First-principles data

InGaAlSb3 (space group Imm2), +0.5% uniaxial strain along [001]; GGA-PBEsol; largest Ga–ligand distance in the first coordination shell 2.675 angstrom; mean lateral strain ε_lat -0.166 %